DFT results

We ran HSE06 on C$_{\mathrm{N}}$-Mg$_{\mathrm{Al}}$ in AlN (charge 0, spin 1, about Cs symmetry, nucleus: N with 3 Al at 1.84 to 1.87 Å and 1 Mg at 1.99 Å, 3.33 Å from the atom with the most spin, mean of 2 alike) (remark: the ground state is unsure) and found that its ¹⁴N HFC principal value A$_{ii}$ (lowest in magnitude) is 0.42 MHz, its ¹⁴N A-tensor eigenvalue of intermediate magnitude is 0.46 MHz, its largest-magnitude principal component of the nitrogen-14 hyperfine interaction is 3.90 MHz and its core polarisation term of the ¹⁴N isotropic HFCC is -1.04 MHz.
When the Ag$_{\mathrm{i}}$ defect in β-Si$_3$N$_4$ (P6$_3$/m) (charge 0, spin 1/2, about C3h symmetry, nucleus: N with 3 Si at 1.75 to 1.77 Å and 1 Ag at 2.53 Å, 2.53 Å from the atom with the most spin, mean of 3 alike) is calculated with HSE06, the ¹⁴N HFC principal value A$_{ii}$ (lowest in magnitude) is 10.9 MHz, the ¹⁴N A-tensor eigenvalue of intermediate magnitude is 11.1 MHz, the largest-magnitude principal component of the nitrogen-14 hyperfine interaction is 19.9 MHz and the core polarisation term of the ¹⁴N isotropic HFCC is -2.75 MHz.
When O$_{\mathrm{N}}$-Va$_{\mathrm{B}}$ in BN (F-43m) (charge -1, spin 1/2, about Cs symmetry, nucleus: N with 3 B at 1.47 to 1.49 Å, 2.74 Å from the atom with the most spin, mean of 2 alike) is calculated with HSE06, the ¹⁴N HFC principal value A$_{ii}$ (lowest in magnitude) is 6.69 MHz, the ¹⁴N A-tensor eigenvalue of intermediate magnitude is 6.75 MHz, the largest-magnitude principal component of the nitrogen-14 hyperfine interaction is 22.4 MHz and the core polarisation term of the ¹⁴N isotropic HFCC is -4.91 MHz.
When N$_{\mathrm{O}}$-P$_{\mathrm{Si}}$ in zircon-type HfSiO$_4$ (charge +1, spin 1/2, about Cs symmetry, nucleus: N with 1 P at 1.63 Å and 2 Hf at 2.24 to 2.32 Å, part of the defect and with the most spin) is calculated with HSE06, the ¹⁴N HFC principal value A$_{ii}$ (lowest in magnitude) is -13.3 MHz, the ¹⁴N A-tensor eigenvalue of intermediate magnitude is -14.8 MHz, the largest-magnitude principal component of the nitrogen-14 hyperfine interaction is 102 MHz and the core polarisation term of the ¹⁴N isotropic HFCC is -38.3 MHz.